Simulation summary

With DFT-PBEsol, we obtain for MnP-type palladium monogermanide (-2.4% biaxial strain parallel to (001)) a near-Fermi-level density of states (DOS, window half-width ≈ 0.2 eV) of 0.272 states/eV per atom, a strain energy E$_s$ of 11.74 meV atom⁻¹ and an average in-plane normal stress (+ tensile, − compressive) of -4.902 GPa. With DFT-r2SCAN, we obtain for HfPd$_2$In (space group P4/mmm, no. 123) (+1.6% biaxial strain in (001), no Poisson relaxation) a near-Fermi-level density of states (DOS, window half-width ≈ 0.2 eV) of 0.480 states/eV per atom, an average band velocity magnitude at E$_F$ of 4.203 10⁵ m/s, a strain energy E$_s$ of 8.578 meV atom⁻¹ and an average in-plane normal stress (+ tensile, − compressive) of 4.510 GPa.